First-principles data

unsupported 5-cation-layer ZrO₂ (111) slab cleaved from the monoclinic P21/c phase, with 5 H2O taken up on each face per 49 Å² cell by r²SCAN+rVV10 (remark: not checked against measurements; some molecules are loosely bound and turn easily; sensitive to the arrangement of H; the k-mesh can miss a band edge) => χ (bulk CBM, two-surface average) 1.35 eV
slab model of the cubic HfO₂ (111) surface (Fm-3m, free-standing, 5 cation layers), in-plane lattice relaxed, with areas as cut, bare, held to its symmetry by r²SCAN+rVV10 (remark: not checked against measurements; keeps its phase only while its symmetry is held; the k-mesh can miss a band edge) => χ (bulk CBM, two-surface average) 2.98 eV
unsupported 6-cation-layer Hf₀.₅Zr₀.₅O₂ (100) slab cleaved from the monoclinic P21/c phase, Hf and Zr in alternate planes, with 2 NH3 taken up on each face per 27 Å² cell by HSE06 on r²SCAN+rVV10 geometries (remark: not checked against measurements; sensitive to the arrangement of H; the k-mesh can miss a band edge) => χ (bulk CBM, two-surface average) -0.25 eV
a free-standing (110) film of 18 cation layers cut from anatase (I41/amd) TiO2, bare by r²SCAN+rVV10 (remark: not checked against measurements; the k-mesh can miss a band edge) => χ (bulk CBM, two-surface average) 4.77 eV